{"compound": "BaPTe3", "space_group": "#14", "system": "H_i", "method": "r2SCAN+rVV10, against HSE06's band edges", "defect's donor level, below the conduction-band bottom [eV]": 0.91, "interstitial hydrogen's acceptor level above the valence-band top [eV]": 0.88, "defect's deepest level, from the nearer band edge [eV]": 0.88}
{"compound": "LaAlH6", "space_group": "#166", "system": "Be_Al", "method": "r2SCAN, against HSE06's band edges", "defect's donor level, below the conduction-band bottom [eV]": 1.17, "dopant's acceptor level above the valence-band top [eV]": 2.19, "defect's deepest level, from the nearer band edge [eV]": 1.17}
{"compound": "LiAg2I3", "space_group": "#44", "system": "H_i", "method": "r2SCAN+rVV10, against HSE06's band edges", "defect's donor level, below the conduction-band bottom [eV]": 2.29, "interstitial hydrogen's acceptor level above the valence-band top [eV]": 1.47, "defect's deepest level, from the nearer band edge [eV]": 1.47}
{"compound": "Ca3Bi2Cl12", "space_group": "#149", "system": "Na_Ca", "method": "r2SCAN+rVV10, against HSE06's band edges", "defect's donor level, below the conduction-band bottom [eV]": 4.84, "dopant's acceptor level above the valence-band top [eV]": 0.87, "defect's deepest level, from the nearer band edge [eV]": 0.87}
{"compound": "ThSn2O4", "space_group": "#139", "system": "In_Sn", "method": "r2SCAN+rVV10, against HSE06's band edges", "defect's donor level, below the conduction-band bottom [eV]": 2.03, "defect's acceptor level, above the valence-band top [eV]": 0.35, "defect's deepest level, from the nearer band edge [eV]": 0.35}
{"compound": "TlLaSe2", "space_group": "R-3m", "system": "interstitial H", "method": "r2SCAN+rVV10, against HSE06's band edges", "defect's donor level, below the conduction-band bottom [eV]": 1.62, "interstitial hydrogen's acceptor level above the valence-band top [eV]": 0.46, "defect's deepest level, from the nearer band edge [eV]": 0.46}
{"compound": "Al4SiO4", "space_group": "Cmc21", "system": "N on O's site", "method": "r2SCAN, against HSE06's band edges", "defect's donor level, below the conduction-band bottom [eV]": 3.80, "dopant's acceptor level above the valence-band top [eV]": 1.57, "defect's deepest level, from the nearer band edge [eV]": 1.57}
{"compound": "Ca4Bi2Te", "space_group": "I-42d", "system": "interstitial H", "method": "r2SCAN+rVV10, against HSE06's band edges", "defect's donor level, below the conduction-band bottom [eV]": 1.53, "interstitial hydrogen's acceptor level above the valence-band top [eV]": 0.17, "defect's deepest level, from the nearer band edge [eV]": 0.17}
{"compound": "TlCdCl3", "space_group": "#63", "system": "Na_Cd", "method": "r2SCAN+rVV10, against HSE06's band edges", "defect's donor level, below the conduction-band bottom [eV]": 4.45, "dopant's acceptor level above the valence-band top [eV]": 0.79, "defect's deepest level, from the nearer band edge [eV]": 0.79}
{"compound": "RbGaO2", "space_group": "R-3m", "system": "N on O's site", "method": "r2SCAN, against HSE06's band edges", "defect's donor level, below the conduction-band bottom [eV]": 3.38, "dopant's acceptor level above the valence-band top [eV]": 2.44, "defect's deepest level, from the nearer band edge [eV]": 2.30}
{"compound": "K2NaSb", "space_group": "P63/mmc", "system": "interstitial H", "method": "r2SCAN, against HSE06's band edges", "defect's donor level, below the conduction-band bottom [eV]": 0.45, "interstitial hydrogen's acceptor level above the valence-band top [eV]": 0.50, "defect's deepest level, from the nearer band edge [eV]": 0.45}
{"compound": "LaMgI5", "space_group": "#63", "system": "Te_I", "method": "r2SCAN+rVV10, against HSE06's band edges", "defect's donor level, below the conduction-band bottom [eV]": 2.16, "dopant acceptor level above the valence-band top [eV]": 1.01, "defect's deepest level, from the nearer band edge [eV]": 1.01}
{"compound": "monoclinic As2Se3", "system": "H_i", "method": "r2SCAN+rVV10, against HSE06's band edges", "defect's donor level, below the conduction-band bottom [eV]": 0.92, "interstitial hydrogen's acceptor level above the valence-band top [eV]": 1.08, "defect's deepest level, from the nearer band edge [eV]": 0.92}
{"compound": "Li2MgO2", "space_group": "#164", "system": "V_O", "method": "r2SCAN, against HSE06's band edges", "defect's donor level, below the conduction-band bottom [eV]": 2.95, "defect's acceptor level, above the valence-band top [eV]": 6.81, "defect's deepest level, from the nearer band edge [eV]": 2.95}
{"compound": "Lu2MgTe4", "space_group": "#227", "system": "H_i", "method": "r2SCAN+rVV10, against HSE06's band edges", "defect's donor level, below the conduction-band bottom [eV]": 0.60, "interstitial hydrogen's acceptor level above the valence-band top [eV]": 0.76, "defect's deepest level, from the nearer band edge [eV]": 0.60}
{"compound": "As2TeS2", "space_group": "#14", "system": "H_i", "method": "r2SCAN+rVV10, against HSE06's band edges", "defect's donor level, below the conduction-band bottom [eV]": 0.78, "interstitial hydrogen's acceptor level above the valence-band top [eV]": 1.24, "defect's deepest level, from the nearer band edge [eV]": 0.78}